DFT results

| compound | symmetry | functional | bulk modulus [GPa] |
|---|---|---|---|
| Nb2WMoSi8 | Cmm2 | PET-OMAD-S (machine-learned potential) | 182 |